DFT results

Within ωB97M-V//r2SCAN+rVV10, the etch step *Hf + *OH + HI(g) → *Hf-I + H2O(g) (HI turning OH into H2O) on hydroxylated m-HfO₂(001) [7.6 bridging OH nm⁻²] (in-plane supercell area: 1.06 nm2) (remark: not checked against measurements; a barrierless path may exist) is found to have an activation barrier relative to the adsorbed state of 0.26 eV, a TS energy relative to separated reactants of -0.24 eV, a reverse barrier height referenced to the adsorbed products of 0.75 eV and a largest cumulative energy rise from any state to a later one on the reaction and desorption pathway of 1.27 eV.

Within r2SCAN+rVV10, the reaction OH* + Hhfac → hfac* + H2O (Hhfac = hexafluoroacetylacetone (enol)) on amorphous SiO₂ with 4.1 OH/nm² (1.45 nm² periodic slab model) (remark: this method missed its lab check on barriers; one patch of a glass that a learned potential made; the slab has a lower form) is found to have an activation energy from the adsorbed state of 1.14 eV and a TS energy relative to separated reactants of 0.22 eV.

The etch step (*Si)SiH(OH)2 + HF(g) + H2O(g) → *SiH + H2O(g) + SiHF(OH)2(g) (HF breaking the last Si-Si back bond, with H2O as the proton's relay) on Si(111) with every top Si atom bearing a single H (in-plane supercell area: 1.15 nm2) was studied in ωB97M-V//r2SCAN+rVV10 (remark: r2SCAN+rVV10 missed its lab check on barriers; a lower path may exist), where its activation barrier relative to the adsorbed state equals 1.84 eV, its TS energy relative to separated reactants equals 0.88 eV and its reverse barrier height referenced to the adsorbed products equals 2.79 eV.

The reaction C4H12NOSi* + H* → C4H13NOSi at a full inhibitor layer of bis(dimethylamino)dimethylsilane (bound by SiMe2(NMe2)2 + H* → SiC4H12N* + C2H7N; 1.8 per nm²) on amorphous Al₂O₃ with 7.2 OH/nm² (1.11 nm² periodic slab model) was studied in HSE06-D3(BJ)//r2SCAN+rVV10 (remark: r2SCAN+rVV10 missed its lab check on layers' densities and losses; one patch of a glass that a learned potential made; the slab has a lower form), where its reaction barrier equals 0.48 eV, its reaction energy with products adsorbed equals 0.41 eV, its ΔEr (gaseous product desorbed) equals 1.86 eV and its gaseous product desorption energy equals 1.45 eV.

The reaction C5H7N2* + H2 → IMe + H* at a full inhibitor layer of 1,3-dimethylimidazol-2-ylidene (bound by IMe → C5H7N2* + ½ H2; 2.6 per nm²) on Mo(110) (clean surface) (1.54 nm² periodic slab model) was studied in optB88-vdW//r2SCAN+rVV10 (remark: r2SCAN+rVV10 missed its lab check on layers' densities and losses; a lower path may exist; the saddle may be that of another motion), where its activation energy from the adsorbed state equals 0.80 eV, its TS energy relative to separated reactants equals 0.69 eV and its highest energy barrier from a minimum lying on the path itself equals 1.44 eV.

Within RPBE//r2SCAN+rVV10, the reaction GeH4(g) + Cl* → GeH3* + HCl(g) (exchange with a surface group; the two bonds swap partners) at a surface Ge atom next to Ge on Cl-covered Si(001)-2×1 (2.36 nm² simulation cell) (remark: not checked against measurements) is found to have an activation barrier relative to the adsorbed state of 2.17 eV, a transition state energy with respect to the isolated reactants of 2.24 eV and an Eb,rev referenced to the adsorbed products of 1.12 eV.

The reaction O-H* + butanal → O-(butanal·H)* on O-terminated TiN(111) with 1 ML O on the sites of the next N layer and H on 1/3 of the O atoms (0.93 nm² periodic slab model) was studied in optB88-vdW//r2SCAN+rVV10 (remark: r2SCAN+rVV10 missed its lab check on barriers), where its activation energy from the adsorbed state equals 0.41 eV and its TS energy relative to separated reactants equals -0.44 eV.

The reaction Br* + H* → HBr (ligand's removal by adsorbed hydrogen; following HBr → Br* + H*) on clean (111) surface of Ir (1.02 nm² simulation cell) was studied in r2SCAN+rVV10 (remark: not checked against measurements), where its activation energy Ea equals 1.57 eV, its Eb,rev referenced to the adsorbed products equals 0.02 eV and its max(Ej − Ei) over all states i and later states j of the reaction path, including the desorbed state equals 2.02 eV.

The etch step (*Ge)2(*GeH)GeH + H2(g) → (*Ge)2GeH2 + *GeH2 (H2 breaking the Ge-Ge dimer bond) on Ge(100)(2×1) with two H atoms per dimer (one on each Ge) (lateral cell size: 1.28 nm²) was studied in HSE06-D3(BJ)//r2SCAN+rVV10 with a ωB97M-V cluster correction (remark: r2SCAN+rVV10 missed its lab check on barriers), where its activation barrier relative to the adsorbed reactants equals 2.05 eV, its barrier height relative to the separated reactants equals 2.03 eV and its energy barrier for the reverse reaction equals 2.11 eV.

Within r2SCAN+rVV10, the reaction [C5H8O2]H* + RuO4 → [C5H8O2]ORuO2(OH)* at a full inhibitor layer of pivalic acid (bound by tBuCOOH + NH2* → C5H9O2* + NH3; 3.4 per nm²) on amorphous Si₃N₄ with surface densities of 4.3 NH₂ and 4.3 NH per nm² (1.16 nm² periodic slab model) (remark: not checked against measurements; an unconfirmed saddle; its edge-sharing tetrahedra may be unusually reactive; its electronic state is in doubt; one patch of a glass that a learned potential made; the slab has a lower form) is found to have an activation energy from the adsorbed state of 1.27 eV.

Within optB88-vdW//r2SCAN+rVV10, the reaction CHO2* + H2O → HCOOH + OH* at a full inhibitor layer of HCOOH (bound by HCOOH → CHO2* + ½ H2; 6.7 per nm²) on bare Cu(111) (1.48 nm² cell) (remark: r2SCAN+rVV10 missed its lab check on layers' densities and losses; includes a rearrangement of the surface) is found to have an activation energy from the adsorbed state of 0.42 eV.

Within r2SCAN+rVV10, the reaction PH3(g) → PH2* + H* (dissociative adsorption) at two neighbouring atoms of a step's edge (bare C and bare C) on otherwise H-covered 4H-SiC(0001) with bilayer steps (2.62 nm² cell) (remark: this method missed its lab check on barriers; a spin crossing wasn't calculated) is found to have an activation barrier relative to the adsorbed state of 0.11 eV, a transition state energy with respect to the isolated reactants of -1.34 eV and an activation energy for the back reaction of 2.07 eV.

Within r2SCAN+rVV10, the reaction C4H10O3P* + H2O → BuPO3H2 + OH* at a full inhibitor layer of butylphosphonic acid (bound by BuPO3H2 + OH* → PC4H10O3* + H2O; 4.5 per nm²) on hydroxylated m-ZrO₂(1̄11) slab carrying 4.5 bridging OH per nm² (1.33 nm² periodic slab model) (remark: this method missed its lab check on layers' densities and losses; a higher saddle may lie on the way; the reference surface relaxed to a lower form) is found to have an activation energy from the adsorbed state of 0.75 eV and a TS energy relative to separated reactants of 0.33 eV.

Within optB88-vdW//r2SCAN+rVV10, the reaction C4H9S* + H2O → BuSH + OH* at a full inhibitor layer of butanethiol (bound by BuSH + OH* → C4H9S* + H2O; 5.6 per nm²) on Cu2O(100) with 5.6 bridging OH per nm² (a model of copper's native oxide) (1.43 nm² cell) (remark: r2SCAN+rVV10 missed its lab check on layers' densities and losses) is found to have an activation energy from the adsorbed state of 2.10 eV, a TS energy relative to separated reactants of 1.94 eV and a reaction energy to the fully separated products, referenced to the separated reactants of 1.44 eV.

Within rev-vdW-DF2 on r2SCAN+rVV10 geometries, the reaction Hf-N + NH3 → Hf-NH2 + H-N of one molecule with one Hf-N bond in Hf₂Si₂O₅N₂ in the amorphous state (for one representative 2.33 Å Hf–N bond, attacked Hf coordinated by 6 O and 1 N, leaving N by 1 Si and 3 Hf, at 90°, 101° and 114° to the breaking bond) (remark: barely checked against measurements; a learned potential made the glass; other bonds change too; probably about 0.2 eV too low, to judge by coupled cluster on molecules; the search is unsure in glasses with a metal; includes the molecule's move from another atom, where it may react more easily) is found to have an E_act with respect to the molecule's most favorable state next to the bond of 1.47 eV.

The ligand transfer F* + SiHCl(CH3)2 → Cl* + SiHF(CH3)2, which hands Cl to a top Sn atom (originally bonded to 6 F) on (001) SnF₄ (in-plane supercell area: 1.65 nm2) was studied in r2SCAN+rVV10 (remark: this method missed its lab check on barriers; a higher saddle may lie on the way), where its activation barrier relative to the adsorbed state equals 0.71 eV, its TS energy relative to separated reactants equals 0.27 eV and its reverse barrier height referenced to the adsorbed products equals 1.50 eV.

Within rev-vdW-DF2//r2SCAN+rVV10, the reaction Mo(C6H6)2 → Mo(C6H6)* + C6H6* at a full inhibitor layer of butanethiol (bound by BuSH → C4H9* + S* + ½ H2; 2.7 per nm²) on bare W(110) (1.48 nm² cell) (remark: not checked against measurements; from a constrained structure, not a true saddle; the inhibitors move aside, over an unknown barrier) is found to have an activation energy from the adsorbed state of 2.11 eV.

The reaction C5H14NSi* + NH3 → SiMe3(NMe2) + NH2* at a full inhibitor layer of (dimethylamino)trimethylsilane (bound by SiMe3(NMe2) → SiC5H14N* + ½ H2; 1.9 per nm²) on Ru(0001) (clean surface) (1.57 nm² periodic slab model) was studied in r2SCAN+rVV10 (remark: this method missed its lab check on layers' densities and losses), where its activation energy from the adsorbed state equals 1.57 eV, its TS energy relative to separated reactants equals 0.74 eV, its energy of the adsorbed products relative to the separated reactants equals -0.46 eV, its reaction energy to the fully separated products, referenced to the separated reactants equals 0.57 eV and its gaseous product desorption energy equals 1.04 eV.

The reaction MoO2Cl2 → MoO2Cl* + Cl* (dissociative adsorption) on clean InAs(110) (1.57 nm² simulation cell) was studied in rev-vdW-DF2//r2SCAN+rVV10 (remark: r2SCAN+rVV10 missed its lab check on barriers), where its activation barrier relative to the adsorbed state equals 0.21 eV, its transition state energy with respect to the isolated reactants equals -0.95 eV and its activation energy for the back reaction equals 0.51 eV.

The reaction Zn (adatom) + Ga (top layer) → Zn (top layer) + Ga (adatom) (an adatom's exchange into the top layer) on unpassivated clean GaN(112̄0) surface (1.14 nm² simulation cell) was studied in HSE06-D3(BJ)//r2SCAN+rVV10 (remark: not checked against measurements), where its activation energy Ea equals 1.96 eV and its activation energy for the back reaction equals 1.65 eV.

The reaction C3H9Si* + H2 → C3H10Si + H* at a full inhibitor layer of (dimethylamino)trimethylsilane (bound by SiMe3(NMe2) + H* → SiC3H9* + C2H7N; 3.4 per nm²) on amorphous TiO₂ with 4.1 OH/nm² (1.46 nm² periodic slab model) was studied in optB88-vdW//r2SCAN+rVV10 (remark: r2SCAN+rVV10 missed its lab check on layers' densities and losses; one patch of a glass that a learned potential made), where its activation energy from the adsorbed state equals 2.18 eV, its TS energy relative to separated reactants equals 2.04 eV, its energy of the adsorbed products relative to the separated reactants equals 0.78 eV, its reaction energy to the fully separated products, referenced to the separated reactants equals 1.29 eV and its gaseous product desorption energy equals 0.51 eV.